{"compound": "bare cubic TaN(100), distorted", "system": "surface Ta atom (bonded to H and 5 N; 0.5 Å below the adsorbate-free surface's top heavy atom) beside reacted HBr (split into Br (on Ta) and H (on Ta)), coverage 0.65 per nm²", "method": "r2SCAN ΔSCF on r2SCAN+rVV10 geometries", "remark": "its lab check passed, but had no case like this; the thin slab distorts; the surface is metastable, as it has a lower form; the slab is probably too thin, so it may be 0.4 eV off; other products may be lower", "ΔBE(Ta 4f7/2) vs. the substrate peak [eV]": -0.20, "Ta 4f7/2 core-level shift excluding final-state screening, relative to the same line of the substrate [eV]": -0.35, "relaxation contribution to the Ta 4f7/2 chemical shift with respect to the substrate peak [eV]": 0.15}